Task: estimate the TPSS result for CsInBr3 (space group P-1) (remark: doubtful: it includes the strain energy of another functional's geometry).
Answer: E_f -1.34 eV per atom

Q: What does r²SCAN+SOC give for a (100)-oriented IrLaGe2Si surface (space group #107) (4.4 Å slab)?
A: The surface energy σ is 1.17 J/m2.

Q: What does r²SCAN-L give for a neutral Nb vacancy (8-fold site) in Nb5Ge3 (space group P63/mcm) (32-atom cell, Ge-rich) (remark: doubtful: it includes the strain energy of another functional's geometry)?
A: The formation energy is 0.51 eV.

Q: What does DFT-PBEsol give for niobium on the uranium site (NbU) in intermetallic UPd2Ga (space group #62) (Nb doping level: 25%)?
A: The density of states within about 0.4 eV of the Fermi energy is 1.548 states/eV per atom, the spin polarization around the Fermi energy is 59.10 %, the total spin moment ms of the cell is 6.276 Bohr magnetons and the largest local spin magnetic moment μ_spin is 1.886 Bohr magnetons.

Task: estimate the DFT-PBEsol result for a (010)-oriented intermetallic Y4RhNi surface (space group #15) (13.1 Å slab).
Answer: density of states within about 0.2 eV of the Fermi energy 1.082 states/eV per atom

Task: estimate the DFT-HSE06 result for BaAg2Ge2 (space group I4/mmm).
Answer: calculated band-gap energy 0.00 eV

Task: estimate the DFT (LDA) result for MgHg3Zn2Te6 (magnesium mercury zinc telluride) (space group #156).
Answer: calculated HOMO-LUMO gap 0.000 eV

Q: What does DFT-r2SCAN give for a (110)-oriented intermetallic HfVAu4 surface (space group #123) (7.4 Å slab) (remark: doubtful)?
A: The surface energy σ is 1.21 J/m2.

Task: estimate the DFT-r2SCAN result for a (110)-oriented FeSrO2Cl surface (space group #12) (10.8 Å slab) (remark: not the ground state).
Answer: net magnetic moment μ 1.00 Bohr magnetons per atom

Q: What does v2-sregTM give for a neutral silicon vacancy defect (VSi) (site 11 of 12) in Si6C (space group #160) (42-atom supercell)?
A: The density of states within about 0.4 eV of the Fermi energy is 0.148 states/eV per atom.

Q: What does rev-vdW-DF2 give for RhSb3Se3S5 (space group #8)?
A: The density of states within about 0.4 eV of the Fermi energy is 0.399 states/eV per atom and the mixing energy relative to RhSb3S8 and RhSb3Se8 in the R-3m structure is 5.427 meV atom⁻¹.

Task: estimate the DFT-PBEsol result for a (11-20)-oriented slab of ScCu4P2 (scandium copper phosphide) (around 8 Å in thickness, indices relative to the ordered structure's axes, outermost Cu exchanged for Co).
Answer: calculated band-gap energy 0.00 eV

Q: What does PET-MAD-S 1.6 (machine-learned potential) give for the (001) surface of CaCuO2 (calcium copper oxide) (space group #63) (3.8 Å slab)?
A: The surface energy σ is 1.22 J/m2.

Q: What does DFT-r2SCAN give for a (010)-oriented B3PAsSb surface (space group #8) (6.8 Å slab)?
A: The mean nearest-neighbour distance is 1.994 Å, the distance between the top and bottom atomic planes of the slab is 5.710 Å and the separation of the closest pair of atoms is 1.902 Å.

Q: What does DFT-HSE06 give for Al6Ag6WMoTi2 (space group #69) (remark: doubtful: it includes the strain energy of another functional's geometry)?
A: The mixing energy relative to TiMoAg3Al3 and TiWAg3Al3 in the Pmmm structure is 0.151 meV atom⁻¹.

Task: estimate the DFT-PBEsol result for platinum on the iridium site (PtIr) in intermetallic IrNi3 (space group #123) (1/8 substitution).
Answer: energy of substitution -0.11 eV